First-principles data

Compound  Space group  Method  Result
ThHSI  #160  r2SCAN+rVV10  field gradient Vzz (I) 5.92 ×10²¹ V/m²; field gradient's asymmetry (I) 0.00; quadrupole coupling size (I) 98.5 MHz; highest NQR line (I) 29.6 MHz
Sc$_4$As$_2$SeS  #10  DFT-r2SCAN  permittivity at 633 nm (ε1) 5.7; permittivity at 633 nm (ε2) 5.1